Calculated properties

TS2 for cleavage of the Zn–Te bond of the ZnTe model cluster Zn(OH)(H₂O)₂-TeH by HF in water, 3 further explicit waters, etchant at 1 mol/L, a path on which the metal first binds the new group; at this point: Zn-Te breaks; ωB97M-V/SMD//B3LYP-D4 (remark: a structure keeps a stray imaginary mode); Zn-Te Wiberg bond order (bond to the leaving group) 0.05; intrinsic atomic orbital charge on the central Zn 1.56 e; intrinsic atomic orbital charge on the leaving Te -0.79 e